Simulation summary

With r²SCAN, we obtain for monoclinic Hf1 O8 Sn1 Zr2 (space group P2, No. 3) a heat of formation of -3.25 eV atom⁻¹. With r²SCAN, we obtain for tetragonal Ru2 W1 (space group I4₁/amd, No. 141) a crystallographic density Dx of 14.91 g/cm³, a formation energy with respect to competing phases of 56 meV per atom, a cohesive energy of 6.84 eV atom⁻¹ and a N(EF) of 0.72 per eV per atom. With r²SCAN, we obtain for orthorhombic Al15 Au1 Ir24 La8 (space group Cmm2, No. 35) a heat of formation of -0.87 eV atom⁻¹. With a hydrogen-like model (on r2SCAN's band mass), we obtain for substitutional phosphorus on the tellurium site (P_Te) in chalcopyrite CuAlTe₂ (remark: a hydrogen-like estimate) an acceptor ionization energy of 0.06 eV and an energy separation between the deepest defect level and the nearest band edge of 0.06 eV. Calculations on In2SnTe (space group I-42d) with HSE06 with spin-orbit coupling where it matters, averaged at 300 K, over all directions yield an average effective mass of holes with the HSE06 hybrid functional of 0.45 mₑ. With r2SCAN+rVV10, we obtain for the (401̄) surface of monoclinic Br4 Cd1 Sn1 (space group C2/m, No. 12) a surface energy of 0.17 J/m^2. With r²SCAN, we obtain for K2MgS2 (space group Ibam) a modulus of elasticity in shear of 12 GPa and a modulus of elasticity of 31 GPa. With HSE, we obtain for tetragonal As1 Cu1 In2 S2 (space group I4̄m2, No. 119) a calculated minimum direct energy gap of 0.64 eV and a calculated E_gap with SO coupling of 0.63 eV. With r²SCAN, we obtain for orthorhombic perovskite PrRhO₃ (remark: 4f moments left out) a magnetic moment of 0.00 μ_B/atom. With r2SCAN+U, we obtain for BaMn(PO4)F2 (space group P21/c) a modulus of elasticity in shear of 26 GPa and a modulus of elasticity of 69 GPa. Calculations on substitutional magnesium on the gallium site (Mg_Ga) in rhombohedral Al1 Ga1 Sb2 (space group R3m, No. 160) with the study of a defect (r2SCAN, against HSE06's band edges) yield an energy of formation of the defect with the Fermi energy at the gap centre, in the growth limit that favours it of 0.38 eV and a formation energy of the defect on its preferred site (Fermi level at midgap, most favourable chemical potentials) of 0.38 eV. Calculations on the (101̄3) surface of hexagonal Cu2 Sn1 Zr1 (space group P6₃/mmc, No. 194) with r²SCAN yield a surface energy of 1.56 J/m^2. Calculations on tetragonal Ge1 Ru1 Sr1 (space group P4/nmm, No. 129) with r²SCAN yield a crystallographic density Dx of 6.24 g/cm³, a formation energy with respect to competing phases of -9 meV per atom, a cohesive energy of 4.52 eV atom⁻¹ and a N(EF) of 0.23 per eV per atom. With HSE, we obtain for ilmenite-type ZnMnO₃ a calculated Eg of 3.39 eV. Calculations on tetragonal Ba4 F6 O1 (space group P4₂/nmc, No. 137) with r²SCAN yield a hole polaron level above the VBM of 2.26 eV and an energy gain upon hole self-trapping of 1.086 eV. Calculations on monoclinic Ag1 Hg2 In1 S4 (space group Cm, No. 8) with r²SCAN yield a calculated minimum direct energy gap of 0.06 eV.